Calculated properties

At the r2SCAN+rVV10 level, a slab model of the orthorhombic Pca21 Hf0.5Zr0.5O2 (111) surface (free-standing, 8 cation layers) (polarization along the c axis, alternating Hf/Zr layers, coverage of 4 H2O per 45 Å² on each surface) (remark: not checked against measurements) shows a mean bond length in cation layer 1 (counted from the polarization's positive face) of 2.125 Å, a mean bond length in cation layer 2 (counted from the polarization's positive face) of 2.129 Å, a mean bond length in cation layer 3 (counted from the polarization's positive face) of 2.130 Å, a mean bond length in cation layer 4 (counted from the polarization's positive face) of 2.131 Å, a mean bond length in cation layer 5 (counted from the polarization's positive face) of 2.131 Å and a mean bond length in cation layer 6 (counted from the polarization's positive face) of 2.131 Å.

According to one-shot HSE06 on r2SCAN+rVV10 orbitals and geometries, a free-standing (111) film of 5 cation layers cut from polar orthorhombic (Pca21) HfO2 (polar axis c, with 1 × (O²⁻ added on the positive face and O²⁻ taken off on the negative face) per 45 Å² cell) (remark: not checked against measurements; includes the effect of the field from its faces' net charge) has an excess energy per surface area (mean of both faces, relative to the crystal) of 1.523 J/m², an energy relative to the bulk monoclinic (P21/c) phase of 498.7 meV per cation and an energy change from the bare film (per pair of charges put on the faces, negative if favorable) of 0.930 eV.

According to ωB97M-V//ωB97X-D3(BJ), gaseous Co(O)H2⁻ (triplet, anion of: dihydridooxocobalt) (remark: a ground state's spin is unsure) has an electronic energy of the quintet relative to the triplet of 0.03 eV.

According to r2SCAN+rVV10+SOC, Ge on Sn's site beside a vacancy of S in free-standing monolayer 1T-SnS2 (remark: such values missed their lab check) has a transition level above valence band (0/-1) of 2.19 eV, a transition level below conduction band (0/-1) of -0.23 eV, a transition level relative to the vacuum level (0/-1) of -4.92 eV, a transition level above valence band (-1/-2) of 2.60 eV, a transition level below conduction band (-1/-2) of -0.65 eV and a transition level relative to the vacuum level (-1/-2) of -4.51 eV.

According to r2SCAN+rVV10, Mg_Al at the 180° (11-20) domain wall in wurtzite AlN (armchair-oriented inversion boundary, net defect charge -1 e, 107 Å² of interface per defect) (remark: not checked against measurements; uncorrected for its images' field, which can attract the wall) has a binding energy to the wall (positive if they attract) of 0.019 eV and a size of its energy difference between the two domains of 0.000 eV.

At the transition-state theory on r2SCAN+rVV10 level, the reaction Si-H* + aniline → Si-NHPh* + H2 on Si0.5Ge0.5(100)-(2×1) slab with one H adsorbed on each atom of the surface dimers (at a gas pressure of 10 Pa, in a 1.22 nm² simulation cell) (remark: this method missed its lab check on sticking probabilities; one random arrangement of the alloy) shows a log10 of the net rate per site in s⁻¹, ignoring competing reactions (150 °C) of -14.3, a log10 of the net rate per site in s⁻¹, ignoring competing reactions (250 °C) of -11.7, a log10 of the net rate per site in s⁻¹, ignoring competing reactions (350 °C) of -9.9 and a log10 of the net rate per site in s⁻¹, ignoring competing reactions (450 °C) of -8.5.

At the r2SCAN level, Mg on Zn's site next to Si on Zn's site in wurtzite ZnO in P63mc (charge +2, atom: O with 1 Si at 1.67 Å, 1 Mg at 2.06 Å and 2 Zn at 2.15 Å, 1.7 Å from the defect) shows a Bader charge of O (ground state) of -1.54 e and a change in the Bader charge of O (from the perfect crystal) of -0.27 e.

According to r2SCAN ΔSCF on r2SCAN+rVV10 geometries, a Cl atom (bonded to 3 Ru of the surface; one of 3 alike) of reacted GeCl4 (split into ClGe (on Ru) and 3 × Cl (on Ru)) on bare Ru(0001) (coverage 0.99 per nm²) (remark: not checked against measurements; other products may be lower) has a core-level Cl 2p3/2 binding-energy shift (relative to Cl bonded to Ge in gaseous GeCl4, after adding the adsorbate-free surface's work function) of -2.69 eV, an initial-state part of the Cl 2p3/2 shift (relative to Cl bonded to Ge in gaseous GeCl4, after adding the adsorbate-free surface's work function) of 0.45 eV and a final-state (screening) part of the Cl 2p3/2 shift (relative to Cl bonded to Ge in gaseous GeCl4, after adding the adsorbate-free surface's work function) of -3.14 eV.